Simulation summary

SrHgS₂ (#166), element: Sr by r²SCAN, harmonic => frequency of the lowest-lying optic mode at the Brillouin-zone centre calculated with r2SCAN (negative when imaginary) 67 cm-1, r2SCAN frequency of the highest-lying Γ phonon before the LO-TO correction 374 cm-1, softest cell-doubling zone-boundary phonon in r2SCAN (imaginary frequencies given as negative) -11 cm-1, largest imaginary phonon frequency (r2SCAN, given as negative, 0 if none) -11 cm-1, maximum phonon frequency (r2SCAN) 416 cm-1